{"compound": "RbKPtTe2", "space_group": "Imm2", "method": "AM05", "remark": "doubtful", "electron effective mass m* [m_e]": 0.40}